Computed values

hexagonal MoTiS2Se2 (P-6m2), titanium-site antimony (SbTi), 1 out of 4 by LDA => average DOS within approximately ±0.4 eV of the Fermi level 0.333 states/eV per atom